Within DFT-PBEsol, HfSiC2 (space group P3m1) (+0.8% biaxial strain in the (0001) plane) (remark: doubtful) is found to have a hole effective mass (harmonic mean over directions) of 1.673 m_0.